LAK on r2SCAN geometries predicts that a Zn atom (bonded to 4 O; to 5 O without the defect; 2.55 Å from the defect) at an O vacancy holding two H (charge +2; as one H on metal and a hydroxyl; the missing O was bonded to 3 In and 1 Zn; nearest metals In at 2.1 Å, In at 2.1 Å, In at 2.6 Å, Zn at 2.7 Å and Ga at 3.2 Å) in amorphous InGaZnO4 quenched at 3 K/ps (remark: such values missed their lab check; a learned potential made the glass) has a ⁶⁷Zn quadrupolar coupling constant C_Q of 26.4 MHz.